Computed values

α-Al2O3 (R-3c), Ga on Al's site next to N on O's site, charge 0, spin 1/2, about C1 symmetry, nucleus: Al with 5 O at 1.84 to 2.02 Å and 1 N at 2.01 Å, 2.01 Å from the atom with the most spin; HSE06; quadrupole coupling eQVzz/h of ²⁷Al: -3.57 MHz; field-gradient asymmetry η: 0.77; net spin on the atom (in its Voronoi cell): 0.013 electrons; net s spin on the atom (in its PAW sphere): 0.001 electrons; net p spin on the atom (in its PAW sphere): 0.004 electrons; net d spin on the atom (in its PAW sphere): 0.004 electrons
AlN, C-Mg pair (C_N–Mg_Al), charge +1, spin 1/2, about C1 symmetry, nucleus: Al with 3 N at 1.85 to 1.90 Å and 1 C at 2.25 Å, 2.25 Å from the atom with the most spin; r2SCAN on HSE06 geometries (remark: this charge is never the stable one); quadrupole coupling eQVzz/h of ²⁷Al: 13.8 MHz; net spin on the atom (in its Voronoi cell): 0.036 electrons